1. OH-terminated amorphous SiO$_{2}$ (4.1 OH nm⁻²), band of the O-H stretch of OH bonded to Si (2 modes per cell) at the reacting site after the step O-H* + O-MoOCl3* → (O)2MoOCl2* + HCl (earlier: MoOCl4 binds at O-H and loses Cl as HCl), cell area 1.5 nm²: rev-vdW-DF2 (remark: not checked against measurements; one small patch, and a learned potential made the glass; the product may have lower forms) out-of-plane IR intensity per cell 40 km/mol
2. wurtzite aluminum nitride, boron interstitial, charge state +1: HSE06 (partly with r2SCAN force constants) + T-matrix (remark: not checked against measurements; the defect's scattering is probably a little low; a charged defect's resonance can depend on the cell's size) lowest resonance frequency in phonon scattering from the phase shifts, including broad resonances 5.4 THz